{"compound": "LaSbO4", "space_group": "P2_1/c", "system": "Sb_i center", "method": "HSE", "remark": "further charges may be stable", "ε(+5/+3) − E_v [eV]": 1.84, "E_c − ε(+5/+3) [eV]": 3.12, "ε(+3/+1) − E_v [eV]": 3.67, "E_c − ε(+3/+1) [eV]": 1.29}
{"compound": "LaCuW2O8(0 1 0) surface", "space_group": "P-1", "system": "O termination above O", "method": "r²SCAN", "γ_surf [J/m^2]": 0.60}
{"compound": "anatase (TiO2)", "system": "N_O center", "method": "r²SCAN", "metastable ε(+6/+5) − E_v [eV]": 0.16, "metastable ε(+5/+4) − E_v [eV]": 1.37, "metastable ε(+4/+3) − E_v [eV]": 1.52, "metastable ε(+3/+2) − E_v [eV]": 1.21, "metastable ε(+2/+1) − E_v [eV]": 1.79, "metastable ε(+1/0) − E_v [eV]": 0.98}
{"compound": "TaNiB2(0 0 1) surface", "space_group": "Pnma", "system": "B termination above Ta", "method": "r²SCAN", "mean tensile surface stress (τ_11 + τ_22)/2 [N/m]": 3.7}
{"compound": "AgPtAsS2(0 1 0) surface", "space_group": "Cmc2_1", "system": "Ag termination above S, from the bulk band edges", "method": "HSE", "valence band maximum below the vacuum level [eV]": 4.73}
{"compound": "Suzuki-type Na6CdCl8", "system": "V_Na center", "method": "r2SCAN with HSE06 band edges", "remark": "further charges may be stable", "number of unpaired electrons per defect of charge 0": 1, "number of unpaired electrons per defect of charge -1": 0.00}
{"compound": "Mn2CoGa(0 1 1) surface", "space_group": "Imm2", "system": "Mn termination above Co", "method": "r²SCAN", "electron work function [eV]": 3.83}
{"compound": "NaPrTe2", "space_group": "Fd-3m", "system": "(210) surface, ending in NaPrTe2 over NaPrTe2", "method": "r2SCAN+rVV10", "γ_surf [J/m^2]": 0.62}
{"compound": "A-type La2O3", "system": "nearest-neighbor V_La–Y_La pair", "method": "HSE", "spin magnetic moment in the -3 charge state [μB]": 0}
{"compound": "LaIrGe3(0 0 1) surface", "space_group": "I4mm", "system": "La termination above Ge and, on the other side, Ir termination above 2 Ge", "method": "r²SCAN", "average surface energy [J/m^2]": 1.57, "mean surface stress (f_xx + f_yy)/2 (tension positive) [N/m]": -0.1}
{"compound": "AgCdAlTe3", "space_group": "Cm", "system": "Cd_Al center, in the growth that favours it most", "method": "r2SCAN+rVV10 with HSE06 band edges", "remark": "further charges may be stable", "defect formation energy at the valence band maximum (q = -1) [eV]": 0.51}
{"compound": "LaAuBi2(1 0 0) surface", "space_group": "P4/nmm", "system": "LaAuBi2 termination above LaAuBi2", "method": "r2SCAN+rVV10", "γ_surf [J/m^2]": 0.89}
{"compound": "Ag2FeSiS4(0 1 0) surface", "space_group": "Pc", "system": "S termination above AgFeS, from the bulk band edges", "method": "HSE", "E_vac − E_CBM [eV]": 3.85}
{"compound": "ZrP2S6", "space_group": "P42/m", "system": "(101) surface, ending in 2 S over S, from the bulk band edges", "method": "HSE", "valence band maximum below the vacuum level [eV]": 6.81}
{"compound": "Nb3Sb2Te5", "space_group": "I-43m", "system": "V_Sb center", "method": "r2SCAN with HSE06 band edges", "ε(+1/0) − E_v [eV]": 0.60, "E_c − ε(+1/0) [eV]": 0.64, "ε(0/−1) − E_v [eV]": 0.68, "E_c − ε(0/−1) [eV]": 0.57, "ε(−1/−2) − E_v [eV]": 0.87, "E_c − ε(−1/−2) [eV]": 0.38}
{"compound": "Ba2PdS3(0 1 1) surface", "space_group": "Immm", "system": "half a layer of S termination above Pd", "method": "r2SCAN+rVV10", "electron work function [eV]": 5.28}